{"formula": "Tl4CdNb2O8", "sg": "P-1", "xc": "r2SCAN with independent particles and HSE06's gap", "Abbe no.": 14.9, "spread in the absorption edge across light polarizations [eV]": 0.42, "ε∞ (IPA)": 4.35, "maximum theoretical power conversion efficiency (PCE) of a solar absorber layer 500 nm thick [%]": 1.1, "α(589 nm) [per μm]": 0.00}